{"compound": "BeCd2ZnS4", "space_group": "R3m", "method": "r²SCAN", "average volume per atom [Å^3/atom]": 21.0}
{"compound": "MgAl3O", "space_group": "Pm-3m", "method": "PBEsol", "formation energy from the elements [eV per atom]": -0.31}
{"compound": "Al2Te5", "space_group": "Cmc21", "system": "+2% biaxial strain in the (001) plane", "method": "rVV10", "lowest optical phonon frequency at Γ (imaginary shown as negative) [cm^-1]": 18.71}
{"compound": "FeInF6", "space_group": "R-3", "method": "LDA", "remark": "not the ground state", "maximum site-projected spin moment [μB]": 4.127}
{"compound": "ordered Cd0.5Zn0.5S0.5Se0.5", "space_group": "R3m", "system": "[0001] axis strained uniaxially by -1.5%", "method": "r²SCAN", "energy relative to the unstrained structure [meV atom⁻¹]": 1.670, "tension-positive uniaxial stress [GPa]": -1.358}
{"compound": "RbNbSe3", "space_group": "Cmc21", "system": "(001)-plane biaxial strain: +2%", "method": "PBEsol", "lowest optical phonon frequency at Γ (imaginary shown as negative) [cm^-1]": -28.66}
{"compound": "Ba2LaNbO6", "space_group": "C2/m", "method": "LC-ωPBE", "lowest optical phonon frequency at Γ (imaginary shown as negative) [cm^-1]": 61.07}
{"compound": "CsTl2BiF6", "space_group": "R3", "method": "PBEsol", "remark": "doubtful: two programs disagree under PBEsol", "average volume per atom [Å^3/atom]": 22.4}